With DFT (r2SCAN), we obtain for an O atom (bonded to 2 In and 2 Zn; to 3 In and 1 Zn without the defect; 2.26 Å from the defect) at an O vacancy holding one H (charge +1; as H on metal; the missing O was bonded to 1 In and 3 Zn; nearest metals Zn at 1.9 Å, Zn at 2.3 Å, In at 2.6 Å, Zn at 2.9 Å and Ga at 3.2 Å) in amorphous InGaZnO4 (cooled at 270 K/ps) (remark: such values missed their lab check; a learned potential made the glass; includes a lasting rearrangement of the glass) a ¹⁷O quadrupolar coupling constant C_Q of 2.66 MHz and a quadrupolar asymmetry of 0.84.